Computed values

transition-state theory with Eckart tunneling on PBE0-D3(BJ)//ωB97X-D3(BJ) gives the addition reaction WOF4 + HI → W(OH)F4I in the gas phase (remark: not checked against measurements; may be far slower at low pressure) a common logarithm of the high-pressure limiting rate coefficient in cm³ molecule⁻¹ s⁻¹ at 100 °C of -24.9, a common logarithm of the high-pressure limiting rate coefficient in cm³ molecule⁻¹ s⁻¹ at 200 °C of -22.5, a common logarithm of the high-pressure limiting rate coefficient in cm³ molecule⁻¹ s⁻¹ at 300 °C of -20.8 and a common logarithm of the high-pressure limiting rate coefficient in cm³ molecule⁻¹ s⁻¹ at 400 °C of -19.6.
transition-state theory with Eckart tunneling on ωB97M-V//ωB97X-D3(BJ) predicts that the bimolecular gas-phase abstraction step SiH3 + SiH2Cl2 → SiH3Cl + SiH2Cl has a common logarithm of the high-pressure limiting rate coefficient in cm³ molecule⁻¹ s⁻¹ at 100 °C of -23.9, a common logarithm of the high-pressure limiting rate coefficient in cm³ molecule⁻¹ s⁻¹ at 200 °C of -21.6, a common logarithm of the high-pressure limiting rate coefficient in cm³ molecule⁻¹ s⁻¹ at 300 °C of -20.1 and a common logarithm of the high-pressure limiting rate coefficient in cm³ molecule⁻¹ s⁻¹ at 400 °C of -19.0.
transition-state theory with Eckart tunneling on r²SCAN-D4//ωB97X-D3(BJ) predicts that the gas-phase reaction Si(CH3)2(N(CH3)2)2 + Si(NH2)(OSiH3)3 → Si(CH3)2(N(CH3)2)(NHSi(OSiH3)3) + HN(CH3)2 (second reactant: a molecular model of an amino group on oxide; surface modeled: silicon oxynitride) (remark: not checked against measurements) has a common logarithm of the high-pressure limiting rate coefficient in cm³ molecule⁻¹ s⁻¹ at 100 °C of -32.9, a common logarithm of the high-pressure limiting rate coefficient in cm³ molecule⁻¹ s⁻¹ at 200 °C of -29.8, a common logarithm of the high-pressure limiting rate coefficient in cm³ molecule⁻¹ s⁻¹ at 300 °C of -27.8 and a common logarithm of the high-pressure limiting rate coefficient in cm³ molecule⁻¹ s⁻¹ at 400 °C of -26.3.
transition-state theory with Eckart tunneling on PBE0-D3(BJ)//ωB97X-D3(BJ) (ωB97X-V for some structures) predicts that the gas-phase reaction MoOF4 + B(OH)(OSiH3)2 → Mo(OB(OSiH3)2)(OH)F4 (second reactant: a molecular model of boron's hydroxyl; surface modeled: silica) (remark: not checked against measurements) has a common logarithm of the high-pressure limiting rate coefficient in cm³ molecule⁻¹ s⁻¹ at 100 °C of -29.7, a common logarithm of the high-pressure limiting rate coefficient in cm³ molecule⁻¹ s⁻¹ at 200 °C of -26.8, a common logarithm of the high-pressure limiting rate coefficient in cm³ molecule⁻¹ s⁻¹ at 300 °C of -24.8 and a common logarithm of the high-pressure limiting rate coefficient in cm³ molecule⁻¹ s⁻¹ at 400 °C of -23.4.
transition-state theory with Eckart tunneling on r²SCAN-D4//ωB97X-D3(BJ) gives the gas-phase reaction Hf(CH3O)(MeCp)2(CH3) + Si(OH)(NH2)3 → Hf(OSi(NH2)3)(MeCp)2(CH3) + CH3OH (second reactant: a molecular model of a silanol on nitride; surface modeled: silicon nitride) (remark: not checked against measurements; overstated, as the saddle lies below the reactants) a common logarithm of the high-pressure limiting rate coefficient in cm³ molecule⁻¹ s⁻¹ at 100 °C of -16.0, a common logarithm of the high-pressure limiting rate coefficient in cm³ molecule⁻¹ s⁻¹ at 200 °C of -16.3, a common logarithm of the high-pressure limiting rate coefficient in cm³ molecule⁻¹ s⁻¹ at 300 °C of -16.5 and a common logarithm of the high-pressure limiting rate coefficient in cm³ molecule⁻¹ s⁻¹ at 400 °C of -16.7.
transition-state theory with Eckart tunneling on r²SCAN-D4//ωB97X-D3(BJ) gives the homogeneous gas-phase protolytic reaction between WCl6 and HI producing WCl5I and HCl (remark: the same calculation in ωB97M-V missed its lab check on rates) a common logarithm of the high-pressure limiting rate coefficient in cm³ molecule⁻¹ s⁻¹ at 100 °C of -30.8, a common logarithm of the high-pressure limiting rate coefficient in cm³ molecule⁻¹ s⁻¹ at 200 °C of -26.9, a common logarithm of the high-pressure limiting rate coefficient in cm³ molecule⁻¹ s⁻¹ at 300 °C of -24.2 and a common logarithm of the high-pressure limiting rate coefficient in cm³ molecule⁻¹ s⁻¹ at 400 °C of -22.4.
transition-state theory with Eckart tunneling on ωB97M-V//ωB97X-D3(BJ) gives the gas-phase protolysis RhCp(CO)2 + CH3OH → Rh(CH3O)(CO)2 + CpH (remark: this method missed its lab check on rates) a common logarithm of the high-pressure limiting rate coefficient in cm³ molecule⁻¹ s⁻¹ at 100 °C of -33.3, a common logarithm of the high-pressure limiting rate coefficient in cm³ molecule⁻¹ s⁻¹ at 200 °C of -28.0, a common logarithm of the high-pressure limiting rate coefficient in cm³ molecule⁻¹ s⁻¹ at 300 °C of -24.9 and a common logarithm of the high-pressure limiting rate coefficient in cm³ molecule⁻¹ s⁻¹ at 400 °C of -23.1.
transition-state theory with Eckart tunneling on PBE0-D3(BJ)//ωB97X-D3(BJ) predicts that the gas-phase reaction MoOF4 + SiH(NH2)3 → MoH(O)F3 + SiF(NH2)3 (second reactant: a molecular model of a hydride on nitride; surface modeled: silicon nitride) (remark: not checked against measurements; another of the model's groups binds in the highest saddle, which may lie too low) has a common logarithm of the high-pressure limiting rate coefficient in cm³ molecule⁻¹ s⁻¹ at 100 °C of -19.1, a common logarithm of the high-pressure limiting rate coefficient in cm³ molecule⁻¹ s⁻¹ at 200 °C of -18.6, a common logarithm of the high-pressure limiting rate coefficient in cm³ molecule⁻¹ s⁻¹ at 300 °C of -18.2 and a common logarithm of the high-pressure limiting rate coefficient in cm³ molecule⁻¹ s⁻¹ at 400 °C of -17.9.
transition-state theory with Eckart tunneling on PW6B95-D3(BJ)//ωB97X-D3(BJ) gives the gas-phase reaction HfCpCl3 + Si(OCH3)(OSiH3)3 → Hf(OSi(OSiH3)3)Cl3 + cyclo[CH(CH3)CHCHCHCH] (second reactant: a molecular model of a methoxy group; surface modeled: silica) (remark: not checked against measurements; another of the model's groups binds in the highest saddle, which may lie too low) a common logarithm of the high-pressure limiting rate coefficient in cm³ molecule⁻¹ s⁻¹ at 100 °C of -49.9, a common logarithm of the high-pressure limiting rate coefficient in cm³ molecule⁻¹ s⁻¹ at 200 °C of -43.1, a common logarithm of the high-pressure limiting rate coefficient in cm³ molecule⁻¹ s⁻¹ at 300 °C of -38.7 and a common logarithm of the high-pressure limiting rate coefficient in cm³ molecule⁻¹ s⁻¹ at 400 °C of -35.5.
transition-state theory with Eckart tunneling on PBE0-D3(BJ)//ωB97X-D3(BJ) predicts that the gas-phase ligand exchange B(CH3)3 + AlCl3 → BCl(CH3)2 + Al(CH3)Cl2 (remark: not checked against measurements) has a common logarithm of the high-pressure limiting rate coefficient in cm³ molecule⁻¹ s⁻¹ at 100 °C of -17.5, a common logarithm of the high-pressure limiting rate coefficient in cm³ molecule⁻¹ s⁻¹ at 200 °C of -16.9, a common logarithm of the high-pressure limiting rate coefficient in cm³ molecule⁻¹ s⁻¹ at 300 °C of -16.4 and a common logarithm of the high-pressure limiting rate coefficient in cm³ molecule⁻¹ s⁻¹ at 400 °C of -16.0.
transition-state theory with Eckart tunneling on r²SCAN-D4//ωB97X-D3(BJ) predicts that the gas-phase formation of Hf(SiHCl2)F3 and HF from HfF4 and SiH2Cl2 by silylation (remark: not checked against measurements) has a common logarithm of the high-pressure limiting rate coefficient in cm³ molecule⁻¹ s⁻¹ at 100 °C of -40.7, a common logarithm of the high-pressure limiting rate coefficient in cm³ molecule⁻¹ s⁻¹ at 200 °C of -34.9, a common logarithm of the high-pressure limiting rate coefficient in cm³ molecule⁻¹ s⁻¹ at 300 °C of -31.2 and a common logarithm of the high-pressure limiting rate coefficient in cm³ molecule⁻¹ s⁻¹ at 400 °C of -28.6.
transition-state theory with Eckart tunneling on PBE0-D3(BJ)//ωB97X-D3(BJ) predicts that the gas-phase ligand exchange Rh(acac)3 + AlH3 → RhH(acac)2 + AlH2(acac) (acac: acetylacetonate) (remark: not checked against measurements) has a common logarithm of the high-pressure limiting rate coefficient in cm³ molecule⁻¹ s⁻¹ at 100 °C of -18.5, a common logarithm of the high-pressure limiting rate coefficient in cm³ molecule⁻¹ s⁻¹ at 200 °C of -17.3, a common logarithm of the high-pressure limiting rate coefficient in cm³ molecule⁻¹ s⁻¹ at 300 °C of -16.5 and a common logarithm of the high-pressure limiting rate coefficient in cm³ molecule⁻¹ s⁻¹ at 400 °C of -15.9.
transition-state theory with Eckart tunneling on ωB97M-V//ωB97X-D3(BJ) gives the gas-phase formation of SiH3SiH2Cl and SiH3Cl from SiH2Cl2 and Si2H6 by silylation (remark: not checked against measurements) a common logarithm of the high-pressure limiting rate coefficient in cm³ molecule⁻¹ s⁻¹ at 100 °C of -46.9, a common logarithm of the high-pressure limiting rate coefficient in cm³ molecule⁻¹ s⁻¹ at 200 °C of -40.0, a common logarithm of the high-pressure limiting rate coefficient in cm³ molecule⁻¹ s⁻¹ at 300 °C of -35.5 and a common logarithm of the high-pressure limiting rate coefficient in cm³ molecule⁻¹ s⁻¹ at 400 °C of -32.3.
transition-state theory with Eckart tunneling on r²SCAN-D4//ωB97X-D3(BJ) gives the gas-phase abstraction reaction of Cl atoms with SiHCl3 to give SiCl3 and HCl (remark: overstated, as the saddle lies below the reactants) a common logarithm of the high-pressure limiting rate coefficient in cm³ molecule⁻¹ s⁻¹ at 100 °C of -10.7, a common logarithm of the high-pressure limiting rate coefficient in cm³ molecule⁻¹ s⁻¹ at 200 °C of -10.8, a common logarithm of the high-pressure limiting rate coefficient in cm³ molecule⁻¹ s⁻¹ at 300 °C of -10.8 and a common logarithm of the high-pressure limiting rate coefficient in cm³ molecule⁻¹ s⁻¹ at 400 °C of -10.9.
transition-state theory with Eckart tunneling on PBE0-D3(BJ)//ωB97X-D3(BJ) gives the gas-phase reaction MoH2Cp2 + Si(O)(OSiH3)2 → MoH(OSiH(OSiH3)2)Cp2 (second reactant: a molecular model of a silanone, which is an Si=O; surface modeled: silica) (remark: not checked against measurements; overstated, as the saddle lies below the reactants) a common logarithm of the high-pressure limiting rate coefficient in cm³ molecule⁻¹ s⁻¹ at 100 °C of -11.5, a common logarithm of the high-pressure limiting rate coefficient in cm³ molecule⁻¹ s⁻¹ at 200 °C of -12.5, a common logarithm of the high-pressure limiting rate coefficient in cm³ molecule⁻¹ s⁻¹ at 300 °C of -13.1 and a common logarithm of the high-pressure limiting rate coefficient in cm³ molecule⁻¹ s⁻¹ at 400 °C of -13.5.
transition-state theory with Eckart tunneling on PBE0-D3(BJ)//ωB97X-D3(BJ) gives the gas-phase protolysis Zn(C2H5)2 + CH3OH → Zn(C2H5)(CH3O) + C2H6 (remark: the same calculation in ωB97M-V missed its lab check on rates) a common logarithm of the high-pressure limiting rate coefficient in cm³ molecule⁻¹ s⁻¹ at 100 °C of -21.3, a common logarithm of the high-pressure limiting rate coefficient in cm³ molecule⁻¹ s⁻¹ at 200 °C of -19.9, a common logarithm of the high-pressure limiting rate coefficient in cm³ molecule⁻¹ s⁻¹ at 300 °C of -18.9 and a common logarithm of the high-pressure limiting rate coefficient in cm³ molecule⁻¹ s⁻¹ at 400 °C of -18.1.
transition-state theory with Eckart tunneling on PW6B95-D3(BJ)//ωB97X-D3(BJ) predicts that the gas-phase ligand exchange Pt(CH3)2(cod) + Si2H6 → PtH(CH3)(cod) + CH3SiH2SiH3 (cod: 1,5-cyclooctadiene) (remark: not checked against measurements; part of the path wasn't followed, so the barrier may be higher) has a common logarithm of the high-pressure limiting rate coefficient in cm³ molecule⁻¹ s⁻¹ at 100 °C of -23.5, a common logarithm of the high-pressure limiting rate coefficient in cm³ molecule⁻¹ s⁻¹ at 200 °C of -21.8, a common logarithm of the high-pressure limiting rate coefficient in cm³ molecule⁻¹ s⁻¹ at 300 °C of -20.7 and a common logarithm of the high-pressure limiting rate coefficient in cm³ molecule⁻¹ s⁻¹ at 400 °C of -19.9.
transition-state theory with Eckart tunneling on ωB97M-V//ωB97X-D3(BJ) predicts that the gas-phase reaction Si(CH3)3(OCH3) + SiF(OH)(OSiH3)2 → Si(CH3)3(OSiF(OSiH3)2) + CH3OH (second reactant: a molecular model of a silanol beside a fluoride; surface modeled: silica) (remark: not checked against measurements) has a common logarithm of the high-pressure limiting rate coefficient in cm³ molecule⁻¹ s⁻¹ at 100 °C of -30.2, a common logarithm of the high-pressure limiting rate coefficient in cm³ molecule⁻¹ s⁻¹ at 200 °C of -27.5, a common logarithm of the high-pressure limiting rate coefficient in cm³ molecule⁻¹ s⁻¹ at 300 °C of -25.8 and a common logarithm of the high-pressure limiting rate coefficient in cm³ molecule⁻¹ s⁻¹ at 400 °C of -24.5.
transition-state theory with Eckart tunneling on r²SCAN-D4//ωB97X-D3(BJ) predicts that the gas-phase silylation SiH3N(CH3)2 + Si2H6 → CH3N(CH3)SiH2SiH3 + SiH4 (remark: not checked against measurements) has a common logarithm of the high-pressure limiting rate coefficient in cm³ molecule⁻¹ s⁻¹ at 100 °C of -44.1, a common logarithm of the high-pressure limiting rate coefficient in cm³ molecule⁻¹ s⁻¹ at 200 °C of -38.0, a common logarithm of the high-pressure limiting rate coefficient in cm³ molecule⁻¹ s⁻¹ at 300 °C of -34.0 and a common logarithm of the high-pressure limiting rate coefficient in cm³ molecule⁻¹ s⁻¹ at 400 °C of -31.2.
transition-state theory with Eckart tunneling on ωB97M-V//ωB97X-D3(BJ) gives the gas-phase insertion of Ir(acac) into H2O to form IrH(acac)(OH) (acac: acetylacetonate) (remark: this method missed its lab check on rates; in ωB97M-V at 300 °C it's limited by collisions, so only an upper bound; overstated, as the saddle lies below the reactants; may be far slower at low pressure) a common logarithm of the high-pressure limiting rate coefficient in cm³ molecule⁻¹ s⁻¹ at 100 °C of -9.3, a common logarithm of the high-pressure limiting rate coefficient in cm³ molecule⁻¹ s⁻¹ at 200 °C of -9.2, a common logarithm of the high-pressure limiting rate coefficient in cm³ molecule⁻¹ s⁻¹ at 300 °C of -9.2 and a common logarithm of the high-pressure limiting rate coefficient in cm³ molecule⁻¹ s⁻¹ at 400 °C of -9.3.
transition-state theory with Eckart tunneling on PW6B95-D3(BJ)//ωB97X-D3(BJ) gives the homogeneous gas-phase protolytic reaction between IrF6 and HCOOH producing Ir(HCOO)F5 and HF (remark: the same calculation in ωB97M-V missed its lab check on rates; strong spin-orbit coupling is left out) a common logarithm of the high-pressure limiting rate coefficient in cm³ molecule⁻¹ s⁻¹ at 100 °C of -30.8, a common logarithm of the high-pressure limiting rate coefficient in cm³ molecule⁻¹ s⁻¹ at 200 °C of -26.9, a common logarithm of the high-pressure limiting rate coefficient in cm³ molecule⁻¹ s⁻¹ at 300 °C of -24.2 and a common logarithm of the high-pressure limiting rate coefficient in cm³ molecule⁻¹ s⁻¹ at 400 °C of -22.4.
transition-state theory with Eckart tunneling on ωB97M-V//ωB97X-D3(BJ) predicts that the gas-phase oxidative-addition pathway from Pt(PF3)3 + H2 to PtH2(PF3)3 (remark: this method missed its lab check on rates; part of the path wasn't followed, so the barrier may be higher; may be far slower at low pressure) has a common logarithm of the high-pressure limiting rate coefficient in cm³ molecule⁻¹ s⁻¹ at 100 °C of -14.2, a common logarithm of the high-pressure limiting rate coefficient in cm³ molecule⁻¹ s⁻¹ at 200 °C of -13.6, a common logarithm of the high-pressure limiting rate coefficient in cm³ molecule⁻¹ s⁻¹ at 300 °C of -13.1 and a common logarithm of the high-pressure limiting rate coefficient in cm³ molecule⁻¹ s⁻¹ at 400 °C of -12.8.
transition-state theory with Eckart tunneling on r²SCAN-D4//ωB97X-D3(BJ) gives the bimolecular gas-phase abstraction step SiH3 + HfI4 → SiH3I + HfI3 (remark: not checked against measurements; a lower saddle may exist; strong spin-orbit coupling is left out) a common logarithm of the high-pressure limiting rate coefficient in cm³ molecule⁻¹ s⁻¹ at 100 °C of -21.3, a common logarithm of the high-pressure limiting rate coefficient in cm³ molecule⁻¹ s⁻¹ at 200 °C of -19.7, a common logarithm of the high-pressure limiting rate coefficient in cm³ molecule⁻¹ s⁻¹ at 300 °C of -18.7 and a common logarithm of the high-pressure limiting rate coefficient in cm³ molecule⁻¹ s⁻¹ at 400 °C of -17.9.
transition-state theory with Eckart tunneling on PBE0-D3(BJ)//ωB97X-D3(BJ) predicts that the gas-phase ligand exchange Cu(Me-amd) + Si2H6 → CuH + CH3NC(CH3)N(CH3)SiH2SiH3 (Me-amd: N,N'-dimethylacetamidinate) (remark: not checked against measurements; overstated, as the saddle lies below the reactants; the pair may be trapped as a complex) has a common logarithm of the high-pressure limiting rate coefficient in cm³ molecule⁻¹ s⁻¹ at 100 °C of -9.6, a common logarithm of the high-pressure limiting rate coefficient in cm³ molecule⁻¹ s⁻¹ at 200 °C of -9.7, a common logarithm of the high-pressure limiting rate coefficient in cm³ molecule⁻¹ s⁻¹ at 300 °C of -9.8 and a common logarithm of the high-pressure limiting rate coefficient in cm³ molecule⁻¹ s⁻¹ at 400 °C of -10.3.
transition-state theory with Eckart tunneling on PBE0-D3(BJ)//ωB97X-D3(BJ) gives the gas-phase protolysis Pt(acac)2 + HCl → Pt(acac)Cl + Hacac (Hacac: acetylacetone (enol), acac: acetylacetonate) (remark: the same calculation in ωB97M-V missed its lab check on rates) a common logarithm of the high-pressure limiting rate coefficient in cm³ molecule⁻¹ s⁻¹ at 100 °C of -27.5, a common logarithm of the high-pressure limiting rate coefficient in cm³ molecule⁻¹ s⁻¹ at 200 °C of -24.4, a common logarithm of the high-pressure limiting rate coefficient in cm³ molecule⁻¹ s⁻¹ at 300 °C of -22.4 and a common logarithm of the high-pressure limiting rate coefficient in cm³ molecule⁻¹ s⁻¹ at 400 °C of -20.9.
transition-state theory with Eckart tunneling on PBE0-D3(BJ)//ωB97X-D3(BJ) predicts that the gas-phase abstraction WOF4 + CH3 → WOF3 + CH3F (remark: not checked against measurements; strong spin-orbit coupling is left out) has a common logarithm of the high-pressure limiting rate coefficient in cm³ molecule⁻¹ s⁻¹ at 100 °C of -23.5, a common logarithm of the high-pressure limiting rate coefficient in cm³ molecule⁻¹ s⁻¹ at 200 °C of -21.1, a common logarithm of the high-pressure limiting rate coefficient in cm³ molecule⁻¹ s⁻¹ at 300 °C of -19.6 and a common logarithm of the high-pressure limiting rate coefficient in cm³ molecule⁻¹ s⁻¹ at 400 °C of -18.5.
transition-state theory with Eckart tunneling on PW6B95-D3(BJ)//ωB97X-D3(BJ) gives the gas-phase reaction HfCpCl3 + SiH(OSiH3)3 → Hf(Si(OSiH3)3)CpCl2 + HCl (second reactant: a molecular model of a hydride; surface modeled: silica) (remark: not checked against measurements; another of the model's groups binds in the highest saddle, which may lie too low) a common logarithm of the high-pressure limiting rate coefficient in cm³ molecule⁻¹ s⁻¹ at 100 °C of -43.6, a common logarithm of the high-pressure limiting rate coefficient in cm³ molecule⁻¹ s⁻¹ at 200 °C of -37.9, a common logarithm of the high-pressure limiting rate coefficient in cm³ molecule⁻¹ s⁻¹ at 300 °C of -34.2 and a common logarithm of the high-pressure limiting rate coefficient in cm³ molecule⁻¹ s⁻¹ at 400 °C of -31.5.
transition-state theory with Eckart tunneling on PBE0-D3(BJ)//ωB97X-D3(BJ) predicts that the gas-phase reaction MoO2Br2 + cyclo[NHSiH2NHSiH2] → MoO(cyclo[NSiH2NHSiH2])(OH)Br2 (second reactant: a molecular model of a silazane ring of two Si; surface modeled: silicon nitride) (remark: not checked against measurements; a structure keeps a stray imaginary mode) has a common logarithm of the high-pressure limiting rate coefficient in cm³ molecule⁻¹ s⁻¹ at 100 °C of -26.8, a common logarithm of the high-pressure limiting rate coefficient in cm³ molecule⁻¹ s⁻¹ at 200 °C of -24.5, a common logarithm of the high-pressure limiting rate coefficient in cm³ molecule⁻¹ s⁻¹ at 300 °C of -22.9 and a common logarithm of the high-pressure limiting rate coefficient in cm³ molecule⁻¹ s⁻¹ at 400 °C of -21.8.
transition-state theory with Eckart tunneling on PW6B95-D3(BJ)//ωB97X-D3(BJ) gives the gas-phase abstraction Ru(PhEt)(chd) + CH3 → Ru(cyclo[C(CHCH3)CHCHCHCHCH])(chd) + CH4 (PhEt: ethylbenzene, chd: 1,3-cyclohexadiene) (remark: not checked against measurements) a common logarithm of the high-pressure limiting rate coefficient in cm³ molecule⁻¹ s⁻¹ at 100 °C of -16.8, a common logarithm of the high-pressure limiting rate coefficient in cm³ molecule⁻¹ s⁻¹ at 200 °C of -16.2, a common logarithm of the high-pressure limiting rate coefficient in cm³ molecule⁻¹ s⁻¹ at 300 °C of -15.7 and a common logarithm of the high-pressure limiting rate coefficient in cm³ molecule⁻¹ s⁻¹ at 400 °C of -15.3.
transition-state theory with Eckart tunneling on PW6B95-D3(BJ)//ωB97X-D3(BJ) gives the gas-phase reaction Hf(MeCp)2(CH3)2 + SiH3OH → Hf(OSiH3)(MeCp)(CH3)2 + MeCpH (second reactant: a molecular model of a lone silanol, in its smallest model; surface modeled: silica; MeCpH: 1-methylcyclopentadiene) (remark: not checked against measurements; part of the path wasn't followed, so the barrier may be higher) a common logarithm of the high-pressure limiting rate coefficient in cm³ molecule⁻¹ s⁻¹ at 100 °C of -24.5, a common logarithm of the high-pressure limiting rate coefficient in cm³ molecule⁻¹ s⁻¹ at 200 °C of -22.6, a common logarithm of the high-pressure limiting rate coefficient in cm³ molecule⁻¹ s⁻¹ at 300 °C of -21.3 and a common logarithm of the high-pressure limiting rate coefficient in cm³ molecule⁻¹ s⁻¹ at 400 °C of -20.3.
transition-state theory with Eckart tunneling on PBE0-D3(BJ)//ωB97X-D3(BJ) gives the gas-phase reaction HF + cyclo[CH2SiH2CH2SiH2] → CH3SiH2CH2SiH2F (second reactant: a molecular model of a carbosilane ring of two Si; surface modeled: a low-k organosilicate) (remark: not checked against measurements) a common logarithm of the high-pressure limiting rate coefficient in cm³ molecule⁻¹ s⁻¹ at 100 °C of -25.6, a common logarithm of the high-pressure limiting rate coefficient in cm³ molecule⁻¹ s⁻¹ at 200 °C of -22.9, a common logarithm of the high-pressure limiting rate coefficient in cm³ molecule⁻¹ s⁻¹ at 300 °C of -21.1 and a common logarithm of the high-pressure limiting rate coefficient in cm³ molecule⁻¹ s⁻¹ at 400 °C of -19.8.
transition-state theory with Eckart tunneling on r²SCAN-D4//ωB97X-D3(BJ) gives the gas-phase ligand exchange TiCl4 + SiH(CH3)3 → TiHCl3 + SiCl(CH3)3 (remark: not checked against measurements) a common logarithm of the high-pressure limiting rate coefficient in cm³ molecule⁻¹ s⁻¹ at 100 °C of -28.0, a common logarithm of the high-pressure limiting rate coefficient in cm³ molecule⁻¹ s⁻¹ at 200 °C of -25.1, a common logarithm of the high-pressure limiting rate coefficient in cm³ molecule⁻¹ s⁻¹ at 300 °C of -23.1 and a common logarithm of the high-pressure limiting rate coefficient in cm³ molecule⁻¹ s⁻¹ at 400 °C of -21.7.